alpha-Al2O3 (R-3c), Cr on Al's site, in its lowest form at each charge
functional: DD-r²SCAN
remark: not checked against measurements
relaxation volume (charge -1, Fermi level at the valence band top): 7.8 Å³
relaxation volume (charge -1, Fermi level at the conduction band bottom): -0.2 Å³